DFT results

Q: What does DD-r2SCANH give for monoclinic Zr2N2O (C2/m, No. 12)?
A: The computed largest energy gap near the Fermi level is 3.029 eV and the computed HOMO-LUMO energy gap ΔEHL is 3.029 eV.

Task: estimate the HSEsol result for a (11-20)-oriented surface of rhombohedral ScMgS2 (R-3m, No. 166) (t_film = 10.8 Å) (remark: doubtful: it includes the strain energy of another functional's geometry).
Answer: surface formation energy 1.12 J/m^2

Task: estimate the HSE06 result for CaTi2O4 (Cmcm).
Answer: N(E) within ~0.4 eV of EF 0.060 states/eV per atom

Task: estimate the HSE06 result for a (100)-oriented surface of orthorhombic VTiNb2O8 (Imm2, No. 44) (t_film = 10.0 Å) (remark: doubtful: a label or description may not fit the structure that was computed).
Answer: computed energy band gap 1.04 eV

Q: What does TASK give for a (100)-oriented surface of tetragonal Al3AsSb2 (I-4m2, No. 119) (t_film = 6.4 Å)?
A: The ionization energy is 5.16 eV.

Task: estimate the HSE06 result for BaSrTi2O6 (R3m).
Answer: mean atomic volume 12.4 Å^3/atom

Task: estimate the MGGAC result for a (10-10)-oriented surface of hexagonal AlCu3 (P6_3/mmc, No. 194) (t_film = 8.9 Å).
Answer: work function 4.64 eV

Task: estimate the HSE06 result for monoclinic ordered Ba0.25Sr0.5Ca0.25Te (P2/m, No. 10).
Answer: computed largest energy gap near the Fermi level 2.360 eV and computed HOMO-LUMO energy gap ΔEHL 2.360 eV